When Cs2Sc6Se9 in #162 is calculated with DFT-r2SCAN, the γ (most stable face and termination) is 0.24 J m-2.
When the (010) face of Zn2Ti3O8 in #14 is calculated with DFT-r2SCAN, the surface energy is 1.13 J m-2.
When the (110) surface of RbNbO3 in P4mm is calculated with DFT-r2SCAN (remark: may be polar), the surface energy is 2.09 J m-2.
We ran DFT-HSE06 on Mg2SiO4 in #227 and found that its calculated minimum direct energy gap is 7.07 eV. Measurements on Mg2SiO4 (forsterite, Pnma) find a band gap of 8.4 eV (single crystal).
When CsTh5Rh16Ge10As4 in #123 is calculated with DFT-r2SCAN, the crystallographic density Dx is 9.87 g/cc, the energy relative to competing phases is 97 meV atom⁻¹, the atomisation energy per atom is 5.47 eV/atom and the electronic DOS g(EF) is 0.51 per eV per atom.
We ran r²SCAN+U on Ra2MnO3 in Pnma and found that its crystallographic density Dx is 8.04 g/cc and its energy relative to competing phases is 35 meV atom⁻¹.
We ran DFT-r2SCAN on HfGeO4 in #141 and found that its formation energy per atom is -2.81 eV/atom.
We ran r²SCAN+rVV10 on the (100) face of Hg3Cd7F20 in #12 and found that its surface energy is 0.58 J m-2.
We ran DFT-HSE06 on K3SiF7 in #127 and found that its calculated bandgap energy is 8.43 eV.
We ran r²SCAN+rVV10 on the (0001) face of Na2Sr2Th3N6 in #166 and found that its depth of the valence band maximum below the vacuum level in semilocal DFT is 1.88 eV and its electron affinity (semilocal DFT) is 0.38 eV.
When Zr4Nb4Si8Sb4Se3S in #99 is calculated with DFT-PBEsol, the calculated bandgap energy is 0.00 eV.
We ran r²SCAN+U on Ni8Cr2O11 in P-3 and found that its shear modulus is 109 GPa and its Young's modulus is 278 GPa.
When CaNiPt4 in #65 is calculated with DFT-r2SCAN, the average volume per atom is 17.1 Å3/atom.
When the (10-11) face of Cd4TaNb3O14 in #166 is calculated with DFT-r2SCAN, the surface energy is 1.26 J m-2.
When the (011) face of LaReO4(CO3) in #14 is calculated with r²SCAN+rVV10, the surface energy is 0.53 J m-2.
When Cs2Li3WAs3Se in #7 is calculated with DFT-r2SCAN, the magnetic moment per atom is 0.00 Bohr magnetons per atom.
When Sr2NiSbO6 in #87 is calculated with DFT-r2SCAN, the maximum magnetic moment on an individual atom is 0.93 Bohr magnetons, the magnetic polarization J is 0.10 T and the ferromagnetic stabilization energy relative to the lowest competing magnetic order is 2 meV per magnetic atom.
We ran DFT-r2SCAN on LuPa3N4 in R-3m and found that its formation energy per atom is -1.82 eV/atom.
We ran r²SCAN+rVV10 on Mg2ScTe4 in #166 and found that its crystallographic density Dx is 4.84 g/cc, its energy relative to competing phases is 208 meV atom⁻¹, its atomisation energy per atom is 3.43 eV/atom and its electronic DOS g(EF) is 0.31 per eV per atom.
We ran DFT-r2SCAN on Lu7MgAl7SiO24 in #1 and found that its calculated bandgap energy is 6.66 eV.
We ran r²SCAN+D4 on AlRhTe4 in #10 and found that its calculated bandgap energy is 0.00 eV.
When Cr3Ir2Au2 in #123 is calculated with DFT-r2SCAN, the magnetic moment per atom is 0.00 Bohr magnetons per atom.
We ran r²SCAN+D4 on Hf2TiVTe2 in #99 and found that its crystallographic density Dx is 8.59 g/cc, its energy relative to competing phases is 89 meV atom⁻¹ and its electronic DOS g(EF) is 0.31 per eV per atom.
When Mg12Pt9Zn4 in #166 is calculated with DFT-r2SCAN, the magnetic moment per atom is 0.00 Bohr magnetons per atom.